DFT results

an N dangling bond (backed by three Si) with added H near the interface of Si3N4 on Si(111), 5.1 Å into the amorphous Si3N4 from interface 1 by r²SCAN (remark: one site in one model; a lower structure may be missing; not checked against measurements) => binding energy (positive if bound) relative to interstitial H 5.4 Å into the amorphous Si3N4 (Fermi level at the VBM of Si) 1.25 eV, binding energy (positive if bound) relative to interstitial H 5.4 Å into the amorphous Si3N4 (Fermi level at mid-gap of Si) 1.25 eV, binding energy (positive if bound) relative to interstitial H 5.4 Å into the amorphous Si3N4 (Fermi level at the CBM of Si) 1.01 eV